Relaxed structures from a DFT study of Mg on Zn's site next to Si on Zn's site in ZnO (P63mc)

They can include metastable forms, forms that only their symmetry keeps from distorting, and reference structures, such as a clean host or a free molecule. Many lattices were held, and may come from another functional. Learned potentials proposed many of the starting structures, and made any amorphous part.

A supercell with the defect (1 Mg, 36 O, 1 Si and 34 Zn atoms, charge +2), relaxed in r2SCAN:
72
Lattice="1.6177 -8.4059 -5.2115 -1.6177 8.4059 -5.2115 9.7063 0 -5.2115" pbc="T T T"
O 8.074 -0.975 -13.672
Zn 8.083 0.912 -13.052
Zn 9.721 -1.859 -13.037
O 8.076 -4.669 -11.061
O 6.452 -1.869 -11.065
O 9.705 -1.865 -11.062
O 8.091 0.928 -11.074
O 8.104 6.537 -11.056
O 4.835 0.948 -11.035
O 6.46 3.754 -11.04
Zn 3.234 1.882 -10.45
Zn 6.485 1.869 -10.457
Zn 4.846 4.67 -10.467
Zn 6.518 -3.695 -10.422
Zn 9.707 -3.726 -10.432
Zn 1.623 -0.933 -10.433
Zn 4.85 -0.918 -10.41
Zn 8.09 -0.932 -10.429
Zn 8.096 4.675 -10.433
O 3.243 -3.74 -8.471
O 6.452 -3.739 -8.473
O 8.074 -0.945 -8.453
O 0.006 1.863 -8.474
O 6.464 1.883 -8.474
O 8.087 -6.53 -8.436
O 9.744 -3.738 -8.449
O 1.645 -0.906 -8.449
O 4.828 -0.898 -8.433
O 8.063 4.672 -8.449
O 3.234 2.169 -8.338
O 1.871 4.526 -8.343
O 4.595 4.531 -8.344
Zn 6.457 -7.448 -7.818
Zn 1.61 -4.674 -7.82
Zn 4.848 -4.681 -7.811
Zn 8.096 -4.657 -7.823
Zn 3.235 -1.875 -7.797
Zn 6.456 -1.864 -7.816
Zn 9.7 -1.861 -7.821
Zn 1.564 0.922 -7.796
Zn 4.909 0.938 -7.798
Zn 8.087 0.925 -7.832
Zn -0.03 3.688 -7.806
Si 3.234 3.745 -7.805
Zn 6.501 3.708 -7.806
Zn 1.636 6.579 -7.81
Zn 4.835 6.585 -7.809
O 3.236 3.725 -6.139
O 8.082 0.93 -5.853
O 1.635 6.529 -5.854
O 3.261 -7.465 -5.828
O 1.631 -4.66 -5.827
O 4.852 -4.667 -5.832
O 3.236 -1.877 -5.809
O 6.463 -1.88 -5.825
O 1.634 0.951 -5.846
O 4.841 0.963 -5.848
O 0.016 3.723 -5.849
Zn 1.611 -6.547 -5.247
Zn 3.239 -3.736 -5.25
Zn 1.603 -0.925 -5.217
Zn 4.857 -0.908 -5.228
Zn 8.099 -0.939 -5.233
Zn -0.01 1.846 -5.201
Mg 3.234 1.87 -5.244
Zn 6.482 1.86 -5.199
Zn 1.567 4.705 -5.209
O 3.232 1.888 -3.289
O 1.638 -0.958 -3.235
O 4.852 -0.926 -3.246
O 0.005 1.863 -3.226
Zn 1.632 0.932 -2.61

A supercell with the defect (1 Mg, 36 O, 1 Si and 34 Zn atoms, charge +2), relaxed in HSE06:
72
Lattice="1.6177 -8.4059 -5.2115 -1.6177 8.4059 -5.2115 9.7063 0 -5.2115" pbc="T T T"
O 8.07 -0.975 -13.669
Zn 9.717 -1.86 -13.035
Zn 8.081 0.913 -13.049
O 8.078 -4.67 -11.059
O 6.451 -1.868 -11.062
O 9.704 -1.864 -11.059
O 8.091 0.93 -11.071
O 8.102 6.538 -11.052
O 4.834 0.949 -11.036
O 6.457 3.754 -11.041
Zn 3.235 1.886 -10.459
Zn 6.482 1.869 -10.456
Zn 4.843 4.67 -10.472
Zn 6.521 -3.696 -10.428
Zn 9.711 -3.726 -10.431
Zn 1.62 -0.93 -10.431
Zn 4.849 -0.917 -10.41
Zn 8.091 -0.93 -10.428
Zn 8.091 4.676 -10.432
O 3.243 -3.738 -8.475
O 6.454 -3.738 -8.478
O 0.006 1.862 -8.47
O 6.466 1.88 -8.472
O 8.088 -6.531 -8.436
O 9.745 -3.739 -8.447
O 1.642 -0.904 -8.446
O 4.829 -0.896 -8.432
O 8.077 -0.945 -8.45
O 8.062 4.671 -8.447
O 3.235 2.172 -8.338
O 1.876 4.524 -8.341
O 4.592 4.528 -8.342
Zn 6.458 -7.446 -7.822
Zn 1.611 -4.673 -7.822
Zn 4.849 -4.678 -7.821
Zn 8.096 -4.658 -7.826
Zn 3.234 -1.873 -7.801
Zn 6.458 -1.863 -7.82
Zn 9.703 -1.863 -7.819
Zn 1.563 0.924 -7.791
Zn 4.912 0.939 -7.795
Zn 8.092 0.924 -7.831
Zn -0.031 3.686 -7.803
Si 3.235 3.742 -7.806
Zn 6.503 3.702 -7.803
Zn 1.638 6.581 -7.806
Zn 4.831 6.588 -7.805
O 3.235 3.724 -6.144
O 8.083 0.93 -5.85
O 1.632 6.531 -5.851
O 3.261 -7.463 -5.828
O 1.633 -4.661 -5.826
O 4.852 -4.666 -5.84
O 3.236 -1.88 -5.811
O 6.461 -1.88 -5.825
O 1.634 0.949 -5.843
O 4.841 0.962 -5.847
O 0.013 3.724 -5.848
Zn 3.242 -3.739 -5.255
Zn 1.612 -6.547 -5.244
Zn 1.605 -0.928 -5.217
Zn 4.855 -0.911 -5.228
Zn 8.097 -0.938 -5.232
Zn -0.009 1.847 -5.201
Mg 3.234 1.866 -5.246
Zn 6.482 1.859 -5.199
Zn 1.564 4.705 -5.215
O 3.232 1.889 -3.292
O 1.641 -0.96 -3.233
O 4.851 -0.925 -3.246
O 0.007 1.864 -3.226
Zn 1.633 0.931 -2.614

A supercell with the defect (1 Mg, 36 O, 1 Si and 34 Zn atoms, charge +2), relaxed in PBEsol:
72
Lattice="1.6177 -8.4059 -5.2115 -1.6177 8.4059 -5.2115 9.7063 0 -5.2115" pbc="T T T"
O 8.074 -0.972 -13.672
Zn 9.719 -1.859 -13.034
Zn 8.081 0.914 -13.049
O 8.078 -4.673 -11.059
O 6.454 -1.866 -11.065
O 9.702 -1.866 -11.061
O 8.088 0.929 -11.073
O 8.104 6.537 -11.055
O 4.836 0.946 -11.034
O 6.462 3.752 -11.043
Zn 3.234 1.882 -10.454
Zn 6.482 1.869 -10.456
Zn 4.848 4.671 -10.471
Zn 6.523 -3.693 -10.424
Zn 9.708 -3.726 -10.43
Zn 1.621 -0.932 -10.429
Zn 4.85 -0.92 -10.41
Zn 8.091 -0.93 -10.427
Zn 8.093 4.676 -10.431
O 3.242 -3.74 -8.473
O 6.453 -3.739 -8.475
O 8.076 -0.944 -8.452
O 0.003 1.864 -8.474
O 6.466 1.881 -8.475
O 8.086 -6.531 -8.438
O 9.742 -3.738 -8.449
O 1.643 -0.907 -8.448
O 4.829 -0.901 -8.435
O 1.86 4.534 -8.352
O 4.607 4.537 -8.354
O 8.063 4.673 -8.449
O 3.235 2.159 -8.343
Zn 6.458 -7.449 -7.815
Zn 1.61 -4.673 -7.821
Zn 4.849 -4.679 -7.813
Zn 8.096 -4.659 -7.824
Zn 3.235 -1.875 -7.798
Zn 6.459 -1.864 -7.818
Zn 9.701 -1.862 -7.818
Zn 1.559 0.921 -7.793
Zn 4.915 0.934 -7.797
Zn 8.091 0.925 -7.831
Zn -0.033 3.689 -7.803
Si 3.235 3.748 -7.812
Zn 6.504 3.704 -7.803
Zn 1.636 6.583 -7.809
Zn 4.836 6.589 -7.808
O 3.235 3.734 -6.135
O 8.085 0.93 -5.854
O 1.632 6.533 -5.854
O 3.258 -7.465 -5.826
O 1.63 -4.661 -5.829
O 4.852 -4.666 -5.833
O 3.235 -1.876 -5.812
O 6.466 -1.879 -5.828
O 1.624 0.945 -5.846
O 4.849 0.956 -5.85
O 0.014 3.723 -5.848
Zn 3.238 -3.736 -5.253
Zn 1.612 -6.546 -5.243
Zn 1.601 -0.929 -5.216
Zn 4.859 -0.913 -5.229
Zn 8.1 -0.937 -5.232
Zn -0.013 1.846 -5.201
Mg 3.233 1.869 -5.241
Zn 6.485 1.856 -5.199
Zn 1.563 4.708 -5.211
O 3.232 1.886 -3.276
O 1.637 -0.958 -3.235
O 4.852 -0.926 -3.248
O 0.007 1.864 -3.228
Zn 1.631 0.93 -2.607

A supercell with the defect (1 Mg, 36 O, 1 Si and 34 Zn atoms, charge +2), relaxed in RPBE:
72
Lattice="1.6177 -8.4059 -5.2115 -1.6177 8.4059 -5.2115 9.7063 0 -5.2115" pbc="T T T"
O 8.077 -0.977 -13.677
Zn 8.087 0.911 -13.059
Zn 9.73 -1.853 -13.041
O 8.071 -4.67 -11.062
O 6.451 -1.874 -11.067
O 9.705 -1.861 -11.065
O 8.093 0.927 -11.079
O 8.107 6.538 -11.057
O 4.834 0.944 -11.034
O 6.462 3.758 -11.038
Zn 6.485 1.869 -10.466
Zn 4.85 4.676 -10.455
Zn 6.507 -3.703 -10.417
Zn 9.701 -3.724 -10.435
Zn 1.63 -0.938 -10.436
Zn 4.851 -0.923 -10.41
Zn 8.085 -0.934 -10.433
Zn 3.235 1.877 -10.435
Zn 8.104 4.674 -10.435
O 3.246 -3.747 -8.466
O 6.447 -3.742 -8.468
O 9.744 -3.735 -8.452
O 1.655 -0.904 -8.452
O 8.068 -0.945 -8.455
O 0.01 1.862 -8.48
O 6.459 1.887 -8.482
O 8.064 4.676 -8.45
O 8.086 -6.529 -8.433
O 4.823 -0.899 -8.432
O 3.235 2.163 -8.336
O 1.866 4.527 -8.342
O 4.599 4.534 -8.344
Zn 6.453 -7.45 -7.817
Zn 1.607 -4.674 -7.817
Zn 4.849 -4.688 -7.795
Zn 8.098 -4.653 -7.822
Zn 3.236 -1.884 -7.789
Zn 6.451 -1.865 -7.814
Zn 9.696 -1.857 -7.823
Zn 1.573 0.925 -7.796
Zn 4.904 0.94 -7.8
Zn 8.081 0.929 -7.839
Zn -0.027 3.692 -7.811
Si 3.235 3.745 -7.804
Zn 6.496 3.715 -7.81
Zn 1.634 6.571 -7.817
Zn 4.838 6.581 -7.815
O 3.236 3.721 -6.132
O 8.077 0.932 -5.858
O 0.022 3.72 -5.851
O 1.639 6.521 -5.857
O 3.263 -7.467 -5.828
O 1.627 -4.66 -5.823
O 4.852 -4.667 -5.817
O 3.235 -1.876 -5.802
O 6.46 -1.875 -5.822
O 1.643 0.958 -5.844
O 4.832 0.974 -5.847
Zn 1.61 -6.551 -5.253
Zn 3.234 -3.735 -5.238
Zn 1.601 -0.917 -5.219
Zn 4.854 -0.897 -5.231
Zn 8.101 -0.937 -5.238
Zn -0.008 1.843 -5.201
Mg 3.233 1.882 -5.242
Zn 6.478 1.861 -5.197
Zn 1.578 4.695 -5.204
O 3.232 1.889 -3.296
O 1.637 -0.96 -3.236
O 4.852 -0.927 -3.249
O 0.007 1.861 -3.225
Zn 1.637 0.93 -2.611
